β-silicon nitride [P6_3/m], Ge substitutional on Si by G0W0 from r²SCAN + r²SCAN relaxation energies (remark: the host's gap may be too narrow; not converged with the cell's size; not checked against measurements) -> transition level (0/2-) above Ev 5.12 eV
transition state in the aqueous cleavage of the Zr-O bond of Zr(OH)3-OZr(OH)3 (a cluster model of ZrO2) by NH2OH (by its O), 3 further explicit waters, etchant at 1 mol/L, direct path with no adduct; at this point: Zr-O forms and Zr-O breaks by B3LYP-D4/C-PCM -> d(Zr–O) for the bond to the leaving group 3.311 Å, imaginary-mode frequency νi (magnitude) 82 cm⁻¹
amorphous Ga-Zn oxide (Ga:Zn = 1:2), O atom (bonded to 1 Ga and 3 Zn at 1.87 to 2.16 Å), defect-free, quenched sample 1 by r²SCAN with semicore states (remark: such values missed their lab check; a learned potential made the glass) -> ¹⁷O NMR quadrupolar coupling parameter C_Q 3.32 MHz
the gas-phase dissociation TiHF3 → TiF3 + H by B2GP-PLYP-D3(BJ)//ωB97X-D3(BJ) (remark: not checked against measurements) -> BDE at 0 K 2.31 eV
an isolated pair of neutral Ne and I atoms, lowest electronic state found, spin-unrestricted by scalar-relativistic r²SCAN -> number of excess majority-spin electrons at a distance of 0.2 Å 3, number of excess majority-spin electrons at a distance of 0.25 Å 3, number of excess majority-spin electrons at a distance of 0.3 Å 1, number of excess majority-spin electrons at a distance of 0.35 Å 1, number of excess majority-spin electrons at a distance of 0.4 Å 1, number of excess majority-spin electrons at a distance of 0.45 Å 1
CH2CHCCH_ads on ruthenium (10-15) by rev-vdW-DF2 (remark: this method missed its lab check) -> chemisorption or physisorption energy (negative if bound) -4.18 eV, formation energy referenced to gas-phase CH4 and H2 2.72 eV
MoI4/CH3CH2OH thermal ALD process for Mo on Mo(110), doses: 10 Pa for 2 s then 100 Pa for 10 s, with 5 s purges by a mean-field microkinetic model on r²SCAN+rVV10//rev-vdW-DF2 (worse than guessing on published processes) (remark: this model missed its lab check; no growth of Mo, with solid C favoured; that may be false, as this functional puts deposition too far uphill; not yet steady) -> net Mo deposition per ALD cycle at 300 °C 0.021 atoms/nm², net Mo deposition per ALD cycle at 400 °C 0.00 atoms/nm²
the gas-phase dissociative ionization e⁻ + BCl3(NMe3) → BCl3⁺ + NMe3 + 2 e⁻ by ωB97M-V//ωB97X-D3(BJ) (remark: not checked against measurements) -> thermochemical onset at 0 K 12.75 eV
tetragonal P42/nmc Hf0.5Zr0.5O2 with Ga substituting 6.25% of the cation sites and charge-compensating vacancies on 1.56% of the O sites, epitaxially strained to the (001) plane of the polar phase at 0% biaxial strain, in its own lowest-energy orientation, single Hf15Zr15Ga2O63 SQS by DFT (LDA) (remark: not checked against measurements; the tetragonal cell is distorted, and is tetragonal only on average) -> tr(ε∞)/3 5.27
Sn-substituted Pca2₁ Hf0.5Zr0.5O2, 6.25% of cation sites, zero stress, single Hf15Zr15Sn2O64 SQS cell, homogeneous polarization switching with polar and spacer layers interchanged by r²SCAN+rVV10 (remark: not checked against measurements; another path to the same state is lower) -> transition-state energy for polarization switching, relative to the initial polar state 74.2 meV per formula unit
loss of one H atom from adsorbed CH2CH to the surface, forming CH2C* and H*, on Si-terminated TiSi2 (C54) (111) by harmonic transition-state theory on RPBE//rev-vdW-DF2 -> log10(kf/s⁻¹) at 200 °C 1.5, log10(kf/s⁻¹) at 300 °C 3.6, log10(kf/s⁻¹) at 400 °C 5.0, log10(k_rev/s⁻¹) at 300 °C, per site at unit coverages 6.2
copper [Fm-3m], isolated 0.62 nm thick (111) slab, number of atomic layers N = 3 by DFT (r2SCAN) -> relaxed d_1,2 (top layer = 1) 2.038 Å, relaxed d_2,3 (top layer = 1) 2.038 Å
gaseous V(SiH3)Cl3, name: trichloro(silyl)vanadium by ωB97X-D3(BJ) -> distance between V and Si 2.437 Å, length of the shortest bond between central V and ligand Cl 2.120 Å, max. central atom-ligand distance d(V-Cl) 2.139 Å, smallest chlorine–vanadium–chlorine angle 113 deg, largest ∠Cl–V–Cl 123 deg, smallest angle subtended at vanadium by its chlorine and silicon neighbours 92 deg
SiOCH, modeled as methylated amorphous SiO2 with 2.8 Si-CH3 and 1.4 OH per nm², reaction OH* + pyrrole → NC4H4* + H2O, surface cell area 1.45 nm² by r²SCAN+rVV10 (remark: one patch of a glass that a learned potential made; the slab may have a lower form) -> newly formed Si-N bond length in the product 1.72 Å
AlCl adlayer on Al-terminated Al3Ta(110), supercell area of 1.4 nm² by RPBE//rev-vdW-DF2 (remark: not checked against measurements; at best metastable in rev-vdW-DF2) -> mean adsorption energy (per adsorbate, negative for favorable adsorption) at a surface density of 0.7 nm⁻² -1.16 eV, mean adsorption energy (per adsorbate, negative for favorable adsorption) at a surface density of 7.2 nm⁻² -1.46 eV, mean adsorption energy (per adsorbate, negative for favorable adsorption) at a surface density of 10.8 nm⁻² -1.16 eV, mean adsorption energy (per adsorbate, negative for favorable adsorption) at a surface density of 11.5 nm⁻² -1.02 eV
Pt5HgP [P4/mmm], cell and coordinates from the r²SCAN meta-GGA by hybrid DFT (HSE06) -> a-axis ρ₀λ figure of merit in the constant-mean-free-path approximation 15.7 ×10⁻¹⁶ Ω m², ρλ along the c axis at constant λ 19.0 ×10⁻¹⁶ Ω m², ρ·λ (constant-MFP model, with ρ taken as 3/Tr σ) 16.7 ×10⁻¹⁶ Ω m²
tungsten [Im-3m], isolated 0.63 nm thick (100) slab, thickness 4 ML, temperature 300 K, current direction [011] by PBEsol + non-self-consistent spin-orbit coupling on rescaled r²SCAN geometries (remark: not checked against measurements; functionals differ widely on its moments) -> Sharvin conductance per width GSh/W at a Fermi-level offset of -0.2 eV 5.01 G₀/nm, Sharvin conductance per width GSh/W at a Fermi-level offset of -0.1 eV 5.37 G₀/nm, Sharvin conductance per width GSh/W at a Fermi-level offset of +0.1 eV 6.40 G₀/nm, Sharvin conductance per width GSh/W at a Fermi-level offset of +0.2 eV 6.21 G₀/nm
amorphous ternary oxide containing indium and gallium in a mole ratio of 3 to 1, O atom (bonded to 4 In at 2.07 to 2.60 Å), quenched structure 2, no defects by LAK on r²SCAN geometries (remark: such values missed their lab check; a learned potential made the glass; the sign means little, as η is near 1) -> ¹⁷O NMR quadrupolar coupling parameter C_Q -2.82 MHz
hydroxylated monoclinic HfO2(-111), with 2.3 terminal OH and 2.3 bridging OH per nm², O atom (bonded to H and O; donating an H bond to O) of intact adsorbed H2O2, coverage 0.76 per nm² by r²SCAN ΔSCF on r²SCAN+rVV10 geometries (remark: its lab check passed, but had no case like this) -> O 1s core-level shift excluding final-state screening, relative to the same line of the substrate 1.85 eV
rhodium metal [Fm-3m], stretched equally in all directions within (111), thickness unconstrained by DFT (r2SCAN) (remark: run without spin, though a magnetic state lies lower at the highest stress) -> average biaxial true stress at 0.8% equibiaxial strain 4.64 GPa, average biaxial true stress at 2% equibiaxial strain 10.7 GPa, average biaxial true stress at 4% equibiaxial strain 19.0 GPa, average biaxial true stress at 6% equibiaxial strain 25.0 GPa, average biaxial true stress at 8% equibiaxial strain 29.2 GPa
wurtzite zinc oxide, Nb substitutional on Zn, 1×10²⁰ cm⁻³ of defects in the +3 charge state, neglecting phonon-carrier scattering by PBEsol (partly with r²SCAN force constants) + T-matrix and Boltzmann transport (remark: the same calculation in r2SCAN missed its lab check on dopants that give free carriers; the defect's scattering is probably a little low; the change in the bonds probably reaches beyond the atoms calculated) -> average phonon-defect scattering rate at 1.5 THz 17 ns⁻¹, average phonon-defect scattering rate at 2 THz 63 ns⁻¹, average phonon-defect scattering rate at 3 THz 100 ns⁻¹, average phonon-defect scattering rate at 4 THz 94 ns⁻¹
H2O adsorbed on GaAs(110), with one OH on each top Ga and one H on each top As, coverage 0.74 per nm², intact by rev-vdW-DF2//r²SCAN+rVV10 (remark: not checked against measurements; the surface is metastable, as it has a lower form; at best metastable, as a reacted form is lower in r2SCAN+rVV10) -> E_slab+ads − E_slab − E_ads,free -0.66 eV
WCl4 + O⁺ dissociation channel of isolated WOCl4⁺ by ωB97M-V//ωB97X-D3(BJ) (remark: not checked against measurements) -> fragmentation energy at 0 K 9.21 eV
the gas-phase dissociation Co(CO)(NO)(CNMe) → Co(CO)(NO) + CNMe, CNMe: methyl isocyanide by r²SCAN-D4//ωB97X-D3(BJ) (remark: not checked against measurements) -> BDE at 0 K 1.98 eV
gas-phase reaction MoOBr3 + SiH4 → Mo(O)HBr2 + SiH3Br by transition-state theory on r²SCAN-D4//PBE0-D3(BJ) (remark: not checked against measurements) -> log10 of the rate per molecule in s⁻¹ at a co-reactant partial pressure of 100 Pa and 200 °C -4.0, log10 of the rate per molecule in s⁻¹ at a co-reactant partial pressure of 100 Pa and 300 °C -2.9, log10 of the rate per molecule in s⁻¹ at a co-reactant partial pressure of 100 Pa and 400 °C -2.1
Hf2Ge [I4/mcm] by r²SCAN + Boltzmann transport with electron-phonon scattering (remark: this method missed its lab check on Hall coefficients for a constant mean free path; so anisotropic that a polycrystal's value can lie far from the mean) -> 295 K ordinary Hall coeff. (low field, B along a, − for electrons, + for holes) 3.41 ×10⁻¹⁰ m³/C, low-field ordinary Hall coefficient RH at 295 K for B ∥ c 23.6 ×10⁻¹⁰ m³/C, ordinary Hall effect (OHE) coefficient averaged over orientations at 295 K (weak field, negative for electrons) 10.1 ×10⁻¹⁰ m³/C, μ_Hall (295 K, e-ph scattering only, from direction-averaged quantities) 43 cm2/V·s
gas-phase dissociative ionization e⁻ + AlMe(AsH3) → AlMe + AsH3⁺ + 2 e⁻ by ωB97M-V//ωB97X-D3(BJ) (remark: not checked against measurements) -> thermochemical onset at 0 K 9.78 eV
aqueous conversion of [Cd(OH)4]²⁻ (tetrahedral, singlet) to [Cd(OH)4(H2O)]²⁻ (trigonal bipyramidal, singlet), stoichiometry completed with H₂O(l) by ωB97M-V/SMD//B3LYP-D4 with 12 explicit outer waters and a learned potential's vibrations (remark: not checked against measurements; unsure by about 10 kJ/mol) -> standard Gibbs energy change at 25 °C 23.0 kJ/mol
reaction Co(CH2CHCH2)(CO)3(g) + 4 SiH3Cl(g) → CoSi2(s) + CH3CHCH2(g) + 2 SiCl2(g) + 3 CO(g) + 11/2 H2(g) by r²SCAN+rVV10//rev-vdW-DF2 (remark: this method missed its lab check, putting depositions too far uphill) -> reaction energy from total electronic energies 3.66 eV, reaction Gibbs energy at 200 °C with all gaseous species at partial pressures of 1 bar -0.66 eV, reaction Gibbs energy at 300 °C with all gaseous species at partial pressures of 1 bar -1.48 eV, reaction Gibbs energy at 400 °C with all gaseous species at partial pressures of 1 bar -2.30 eV
amorphous Si-O-C network in which 9% of the atoms are C and none are H (model stoichiometry Si42C10O64), one Ar atom, lowest-energy interstitial site of one cell, centre 3.45 Å from the nearest pristine host atom, shortest contact with the host Ar···O 3.45 Å, static configuration by r²SCAN+rVV10 (remark: the glass is a bond-switching model) -> Bader effective charge of argon 0.00 e, maximum atomic displacement of the glass 0.01 Å, strain energy E_strain of the host glass 0.00 eV
F2 on clean anatase TiO2(101), molecularly adsorbed at 0.86 per nm² by r²SCAN+rVV10 (remark: at best metastable, as a reacted form is lower in r2SCAN+rVV10) -> net charge of the adsorbed species by Bader partitioning -0.09 e, shift in the local vacuum level above the surface upon adsorption -0.01 eV
amorphous InGaZnO4, O atom (bonded to 1 In, 2 Ga and 1 Zn; 3.15 Å from the defect) at an O vacancy (charge 0; the missing O was bonded to 1 In, 1 Ga and 2 Zn; nearest metals Zn at 1.5 Å, Ga at 2.0 Å, Zn at 2.3 Å, In at 2.9 Å and Ga at 3.3 Å) by DFT (r2SCAN) (remark: not checked against measurements; a learned potential made the glass; with the core hole its sign may differ) -> initial-state chemical shift of the O 1s binding energy from its mean in the defect-free film 0.27 eV, initial-state O 1s core-level binding energy shift relative to the same atom in the defect-free structure -0.18 eV